1. Mo6Ta5Zr (space group Immm, No. 71): r2SCAN+D3(BJ)+SOC (remark: doubtful: it includes the strain energy of another functional's geometry) E_f -0.14 eV atom⁻¹
2. quaternary Heusler MnRhCoSn (space group F-43m): PBEsol E_f -0.22 eV atom⁻¹
3. CuLi4Cl5 (space group R3m, No. 160): PBEsol E_f -1.58 eV atom⁻¹
4. TiRb2Br2Cl4 (space group I4/mmm, No. 139): vdW-DF E_f -2.08 eV atom⁻¹
5. VMoC2 (space group P-3m1, No. 164): LDA E_f -0.13 eV atom⁻¹
6. InNbHf (space group I4mm, No. 107): r2SCAN+D3(BJ) E_f -0.10 eV atom⁻¹
7. RhHfAs (space group Pnma, No. 62): HSE06 (remark: doubtful: it includes the strain energy of another functional's geometry) E_f -1.23 eV atom⁻¹
8. BaCuAsS4 (space group I-4): r²SCAN E_f -0.86 eV atom⁻¹
9. SnPbS2 (space group C2/m, No. 12): r2SCAN+SOC (remark: doubtful: it includes the strain energy of another functional's geometry) E_f -0.48 eV atom⁻¹
10. Mo2AgLaO8 (space group I-4, No. 82): r2SCAN+rVV10 E_f -2.38 eV atom⁻¹
11. Co4Zn4Sn2SiGe (space group Imm2): r²SCAN E_f 0.01 eV atom⁻¹
12. Co3Fe2Mn (space group Cmmm, No. 65): LDA (remark: doubtful: it includes the strain energy of another functional's geometry) E_f 0.11 eV atom⁻¹